Calculated properties

TiMo₂TaSi₄ (Pmm2, #25), -2.4% biaxial strain in the (100) plane / AM05 / computed band gap 0.00 eV